Simulation summary

At the DFT-PBEsol level, Ca6Pd2Ge [P-62m, hexagonal] shows a formation energy of -0.49 eV/atom.

At the DFT-HSE06 level, RuCo2Ni2 [C2/m] shows a magnetic moment of 1.38 μB/atom.

According to DFT-r2SCAN, the (010) surface of Ag2CdSiSSe3 [Cm] (12.2 Å film) has an ionization potential of 5.92 eV.

At the DFT (LDA) level, a (101)-oriented surface of AuAgIn4 [P4/mmm, tetragonal] (film 3.8 angstroms in thickness) (remark: doubtful) shows a work function of 4.22 eV.